formula	space group	method	remark	ΔE_f [eV per atom]	measured
ilmenite-type MgGeO3	R-3	MACE-MPA-0 (machine-learned potential)	-	-2.29	MgGeO3 (phase not stated): formation enthalpy -1208.3 kJ/mol (298 K)
Sn2GeC5	P3m1	r2SCAN-L	-	1.09	-
Cs2CaTe2	Ibam	PET-OMat-S (machine-learned potential)	-	-1.28	-
MnCd3O4	Pmmm	r²SCAN	not the ground state	-1.39	-
Ge3Si	R3m	GGA-PBEsol	-	0.01	-
BaSrLa4Ca2O10	I422	SevenNet-l3i5+D3(BJ) (machine-learned potential)	-	-3.09	-
SiPtO4	P2/m	MACE-MPA-0 (machine-learned potential)	doubtful	-1.59	-
Cu2TiSTe2	C2/m	MS-B86bl	doubtful: it includes the strain energy of another functional's geometry	-0.53	-
Ti2NiAl9	P-1	HSE06	-	-0.26	-
ScHgGaAl	Pmmm	r2SCAN+SOC	-	-0.44	-
BaMgS2	Pnma	r²SCAN	-	-2.06	-
Ga5AlSb6	C222	PET-OMat-S (machine-learned potential)	-	-0.14	-
Ca4AsPO	I4mm	vdW-DF	-	-1.93	-
Mg2GaAl2	P2/m	r2SCAN+rVV10	doubtful: it includes the strain energy of another functional's geometry	-0.01	-
AuPO4	I-4	HSE06	-	-1.31	-
ZrSSe	P3m1	LDA	doubtful: it includes the strain energy of another functional's geometry	-1.50	-